Computed values

1. TlIrTe2 [P-3m1, no. 164]: r2SCAN+rVV10 density 9.93 g/cm³, energy above competing phases 32 meV/atom, cohesive energy 4.02 eV/atom, states at Fermi level 0.22 per eV per atom
2. Cs2NiSb2 [I4/mmm, no. 139]: r2SCAN density 4.19 g/cm³, energy above competing phases 140 meV/atom, cohesive energy 2.57 eV/atom
3. LaO(OH) (lanthanum hydroxide oxide) [Pmn2_1, no. 31]: r2SCAN+D4 density 5.44 g/cm³, energy above competing phases 31 meV/atom [experimental value: LaO(OH) (monoclinic, P21/m): density = 5360 kg/m³, or 5.36 g/cm³]
4. LaNdGeS [I-4m2, no. 119]: r2SCAN+rVV10 density 5.97 g/cm³, states at Fermi level 0.207 per eV per atom
5. K2NiPdF6 [Pmn2_1, no. 31]: r2SCAN+U density 4.20 g/cm³, energy above competing phases 9 meV/atom
6. As4Te3 [R-3m, no. 166]: r2SCAN+rVV10 density 6.63 g/cm³, cohesive energy 2.70 eV/atom, states at Fermi level 0.41 per eV per atom
7. Cs8Fe2O3Se4 [P-3m1, no. 164]: r2SCAN+rVV10 density 4.52 g/cm³, energy above competing phases 16 meV/atom, cohesive energy 3.53 eV/atom
8. BaCu2SiSe4 [I222, no. 23]: r2SCAN+rVV10 density 5.09 g/cm³, energy above competing phases 52 meV/atom, cohesive energy 4.14 eV/atom [experimental value: BaCu2SiSe4 (trigonal): density = 5.281 g/cm³ (single crystal, calculated from X-ray cell)]
9. ordered Cs0.5K0.5Te [Fm-3m, no. 225]: PBE density 4.11 g/cm³, energy above competing phases 326 meV/atom, cohesive energy 2.15 eV/atom, states at Fermi level 1.00 per eV per atom
10. NaRhGe [Pnma]: r2SCAN density 6.31 g/cm³, energy above competing phases 109 meV/atom, cohesive energy 3.89 eV/atom, states at Fermi level 0.32 per eV per atom
11. MnCl2 [Pn-3m]: r2SCAN+U density 2.56 g/cm³, energy above competing phases 166 meV/atom [experimental value: MnCl2 (scacchite, R-3m): density = 2.977 g/cm³ (given as specific gravity)]
12. P-aurous bromide: rev-vdW-DF2 density 8.30 g/cm³, energy above competing phases 15 meV/atom [experimental value: AuBr (tetragonal): density = 7.955 g/cm³]